a-SiO$_{2}$ terminated by OH at an areal density of 4.1 nm⁻², band of the Si-O stretch of O bonded to Hf and Si (mixed with the symmetric Hf-O stretch of O bonded to Hf and Si; motion of the slab's own bonds; the highest in wavenumber of 3 such; one mode per cell) at the reacting site after the step O-H* + (O)2HfCl2* → (O)3HfCl* + HCl (earlier: HfCl4 binds at O-H and loses Cl as HCl, then the grafted group loses Cl as HCl to another O-H), in-plane cell area of 1.5 nm² by PBEsol (remark: such values missed their lab check in r2SCAN+rVV10; one small patch, and a learned potential made the glass; the product may have lower forms) → harmonic vibrational wavenumber ν̃ 1070 cm⁻¹
Re$_{2}$P (Pnma), at the r2SCAN equilibrium geometry, lattice constants ordered b < a < c by LAK + Boltzmann transport with a constant mean free path (remark: the same calculation in r2SCAN missed its lab check) → 295 K Hall concentration (unsigned, from the mean Hall coefficient) 6.91 ×10²² cm⁻³, Hall mobility per nm of mean free path at 295 K 0.680 cm²/(V s)
amorphous In-Ga-Zn-O (In:Ga:Zn = 2:1:1), O atom (bonded to 3 Ga at 1.86 to 1.97 Å), undefected host, quenched structure no. 7 by HSE06 on r2SCAN geometries (remark: such values missed their lab check; a learned potential made the glass) → ¹⁷O quadrupole coupling C_Q (eQV_zz/h) 6.10 MHz
a-InGaO (In:Ga = 2:1), In atom (with a share of the trapped electrons; neighbours O at 2.10, 2.14, 2.16 and 2.32 Å; nearest metal In at 2.79 Å; 2.38 Å from the defect) at interstitial H (charge -1; as a hydroxyl; nearest metals Ga at 2.4 Å, In at 2.4 Å, Ga at 2.4 Å, In at 2.7 Å and Ga at 2.7 Å) by r2SCAN ΔSCF (remark: not checked against measurements; a learned potential made the glass; the structure isn't a minimum in HSE06; metals trap two of the electrons, and in HSE06 such forms are almost never as stable as charge +1; without the cell's charged background, about 0.2 eV higher per unit of positive charge) → In 3d chemical shift in binding energy, referenced to the average of all In sites in the defect-free film -0.09 eV
a-Al$_{2}$O$_{3}$ terminated by OH at an areal density of 7.2 nm⁻², band of the symmetric Si-C stretch of CH3 bonded to Si (mixed with the motion of the slab's own bonds; rock of CH3 bonded to Si; one mode per cell) at the reacting site after the step O-H* + SiMe3(NMe2) → O-SiMe3* + HNMe2, in-plane cell area of 1.1 nm² by rev-vdW-DF2 (remark: such values missed their lab check in r2SCAN+rVV10; one small patch, and a learned potential made the glass; the product may have lower forms) → harmonic vibrational wavenumber ν̃ 634 cm⁻¹
bond scission in SiClCH3* yielding SiCH3* + Cl* on hexagonal MoSi2(10-11) terminated by Si atoms by harmonic transition-state theory on optB88-vdW//rev-vdW-DF2 (remark: the same calculation in rev-vdW-DF2 missed its lab check on barriers; the saddle has no imaginary mode on a rigid slab; the surface itself rearranges) → log10 of the rate constant of the forward reaction in s⁻¹ at 200 °C 10.5, log10 of the rate constant of the forward reaction in s⁻¹ at 300 °C 10.7, log10 of the rate constant of the forward reaction in s⁻¹ at 400 °C 11.0, log₁₀(k_−1/s⁻¹), reverse step, per site with θ = 1 for each reacting adsorbate, T = 300 °C 7.4
Ba$_{2}$Nb$_{5}$O$_{9}$ (P4/mmm), structure optimized with r2SCAN by r2SCAN → areal ballistic conductance for transport normal to the (001) plane 0.0731 ×10¹⁵ S/m², areal ballistic conductance for transport normal to the (100) plane 0.316 ×10¹⁵ S/m², areal ballistic conductance for transport normal to the (110) plane 0.291 ×10¹⁵ S/m², areal ballistic conductance for transport normal to the (101) plane 0.299 ×10¹⁵ S/m², areal ballistic conductance for transport normal to the (111) plane 0.285 ×10¹⁵ S/m²
Ti2AlC (P63/mmc), interstitial Mo by optB86b-vdW on r2SCAN geometries (remark: not checked against measurements) → dissolution energy of Mo, referenced to bulk Mo 2.16 eV
a shorted capacitor of tetragonal (P4mm) PbTiO3 (001) between VO2-ended SrVO3(001) electrodes, 17 cation planes thick, ending in PbO, cubic perovskite SrVO3 strained to fit the film, abrupt single-domain model, at the interface that the polarization points toward by r2SCAN+rVV10 (remark: not checked against measurements) → density of atomic contacts across the interface between film-side Pb and electrode-side Sr 6.6 per nm², min. contact length (film Pb to electrode Sr) 3.75 Å, mean interfacial bond length between film Pb and electrode Sr 3.75 Å
amorphous In-Ga-Zn-O (In:Ga:Zn = 5:1:3), O atom (neighbours Ga at 1.84 Å (which has 4 O), Zn at 1.94 Å (4 O), In at 2.08 Å (5 O); 3.46 Å from the defect) at an O vacancy (charge +2; the missing O was bonded to 3 In and 1 Zn; nearest metals Zn at 2.1 Å, In at 2.5 Å, In at 2.8 Å, In at 2.9 Å and Zn at 3.2 Å), broadened by 1 eV, energy scale aligned to the experimental peak of ZnO by r2SCAN with a full core hole (remark: such values missed their lab check; a learned potential made the glass; includes a lasting rearrangement of the glass) → leading-edge position of the O K-edge XAS at σ$_{abs}$ = 0.25 Mb 532.24 eV, center of mass of the O K-edge XAS spectrum between 528 and 548 eV 538.43 eV, E$_{peak}$ (O K-edge XAS, peak 1 of 2) 535.2 eV, absorption peak position E$_{peak}$ at the O K edge (peak 2 of 2) 544.4 eV
surface reaction RuO(ads) → Ru(ads) + O(ads) on Ru(10$\bar{1}$1) by optB88-vdW//rev-vdW-DF2 (remark: the same calculation in rev-vdW-DF2 missed its lab check) → reaction barrier measured from the adsorbed reactant 0.21 eV
low-density a-InGaZnO$_{4}$ (ρ = 4.75 g/cm³), O atom (bonded to 2 In, 1 Ga and 1 Zn; 3.10 Å from the defect) at an O vacancy (charge 0; the missing O was bonded to 2 In and 1 Zn; nearest metals Zn at 1.6 Å, In at 1.9 Å, In at 2.5 Å, Ga at 3.0 Å and Ga at 3.5 Å) by LAK on r2SCAN geometries (remark: such values missed their lab check; a learned potential made the glass) → ¹⁷O quadrupole coupling C_Q (eQV_zz/h) -2.10 MHz